r²SCAN gives Mn1 Ni2 (Immm, orthorhombic) a surface energy weighted by Wulff facet area fractions of 2.10 J/m^2, a flatness of the Wulff construction of 1.06, an elongation of the Wulff shape of 1.027, a sphericity of the equilibrium crystal shape of 0.94 and an E_f of a 5 nm nanoparticle of 0.063 eV atom⁻¹. r²SCAN gives CrB-type YGe a surface energy weighted by Wulff facet area fractions of 1.037 J/m^2, a Wulff area fraction of the main facet family of 64 %, a flatness of the Wulff construction of 1.11, an elongation of the Wulff shape of 1.03, a sphericity of the equilibrium crystal shape of 0.89 and an E_f of a 5 nm nanoparticle of -0.778 eV atom⁻¹. r²SCAN predicts that Ba2 Co1 F6 (Cmce, orthorhombic) (remark: with most of the surface rearranged) has a surface energy weighted by Wulff facet area fractions of 0.506 J/m^2, a Wulff area fraction of the main facet family of 80 %, a flatness of the Wulff construction of 1.02, an elongation of the Wulff shape of 1.01, a sphericity of the equilibrium crystal shape of 0.90 and an E_f of a 5 nm nanoparticle of -3.483 eV atom⁻¹. r2SCAN+rVV10 predicts that Ag2 Cd1 In2 Sn1 (Fmm2, orthorhombic) has a surface energy weighted by Wulff facet area fractions of 0.795 J/m^2, a Wulff area fraction of the main facet family of 14 %, a flatness of the Wulff construction of 1, an elongation of the Wulff shape of 1.01, a sphericity of the equilibrium crystal shape of 0.97 and an E_f of a 5 nm nanoparticle of 0.129 eV atom⁻¹. r²SCAN gives In1 Li2 (Cmcm, orthorhombic) a surface energy weighted by Wulff facet area fractions of 0.685 J/m^2, a Wulff area fraction of the main facet family of 32 %, a flatness of the Wulff construction of 1.19, an elongation of the Wulff shape of 1.06, a sphericity of the equilibrium crystal shape of 0.95 and an E_f of a 5 nm nanoparticle of -0.255 eV atom⁻¹. r²SCAN gives Al2 Ta1 (I41/amd, tetragonal) a surface energy weighted by Wulff facet area fractions of 1.422 J/m^2, a Wulff area fraction of the main facet family of 93 %, a flatness of the Wulff construction of 1, an elongation of the Wulff shape of 1, a sphericity of the equilibrium crystal shape of 0.87 and an E_f of a 5 nm nanoparticle of -0.074 eV atom⁻¹. PBEsol gives Ti3O5 (C2/m) a surface energy weighted by Wulff facet area fractions of 0.913 J/m^2, a Wulff area fraction of the main facet family of 36 %, a flatness of the Wulff construction of 1.07, an elongation of the Wulff shape of 1.1, a sphericity of the equilibrium crystal shape of 0.89 and an E_f of a 5 nm nanoparticle of -2.975 eV atom⁻¹. r2SCAN+rVV10 predicts that Cu1 Na3 Se2 (R-3c, rhombohedral) has a surface energy weighted by Wulff facet area fractions of 0.43 J/m^2, a Wulff area fraction of the main facet family of 48 %, a flatness of the Wulff construction of 1, an elongation of the Wulff shape of 1.232, a sphericity of the equilibrium crystal shape of 0.94 and an E_f of a 5 nm nanoparticle of -0.874 eV atom⁻¹.